| Compound | Symmetry | Case | Method | Remark | Result |
|---|---|---|---|---|---|
| Ti2SiGeO8 | I-4m2 | - | GGA-PBEsol | - | frequency of the lowest Γ-point optical mode (negative values denote imaginary frequencies) 121.7 cm^-1; mean clamped-ion dielectric constant 5.949; n_avg (long-wavelength limit, mean over directions) 2.439; linear birefringence (e-ray index minus o-ray index) 0.017 |
| NiAs-type TiS | - | -1.2% uniaxial strain along [1-100] | GGA-PBEsol | - | frequency of the lowest Γ-point optical mode (negative values denote imaginary frequencies) 254.8 cm^-1 |
| tetragonal HfThCl8 | I-4m2 | +1% biaxial strain in the (110) plane | r²SCAN | - | frequency of the lowest Γ-point optical mode (negative values denote imaginary frequencies) 35.70 cm^-1; mean clamped-ion dielectric constant 3.793; n_avg (long-wavelength limit, mean over directions) 1.948 |
| tetragonal Sr3Sc2O6 | I4/mmm | - | SevenNet-l3i5 (machine-learned potential) | - | frequency of the lowest Γ-point optical mode (negative values denote imaginary frequencies) 57.83 cm^-1 |
| tetragonal InBi | P4/nmm | - | GGA-PBEsol | doubtful: it relaxed to a cell whose proportions differ from the given one's by over 8% | frequency of the lowest Γ-point optical mode (negative values denote imaginary frequencies) 43.95 cm^-1 |
| trigonal In2Al2PAs3 | P3m1 | +2.4% biaxial strain in the (10-10) plane | HSE | - | frequency of the lowest Γ-point optical mode (negative values denote imaginary frequencies) 44.81 cm^-1 |
| tetragonal TiIr | P4/mmm | - | LDA | - | frequency of the lowest Γ-point optical mode (negative values denote imaginary frequencies) 194.5 cm^-1 |
| tetragonal MgLiCuSnS4 | I-4 | - | GGA-PBEsol | - | frequency of the lowest Γ-point optical mode (negative values denote imaginary frequencies) 79.74 cm^-1 |
| trigonal Al3N2As | P3m1 | - | GGA-PBEsol | - | frequency of the lowest Γ-point optical mode (negative values denote imaginary frequencies) 85.53 cm^-1 |
| orthorhombic VPt | Cmmm | - | r²SCAN | - | frequency of the lowest Γ-point optical mode (negative values denote imaginary frequencies) -45.40 cm^-1 |
| tetragonal Pt2NiRu5 | I4/mmm | - | r²SCAN | - | frequency of the lowest Γ-point optical mode (negative values denote imaginary frequencies) 93.08 cm^-1 |
| Li3UO4 | I4/mmm | +2% uniaxial strain along [100] | r²SCAN | doubtful | frequency of the lowest Γ-point optical mode (negative values denote imaginary frequencies) 131.1 cm^-1 |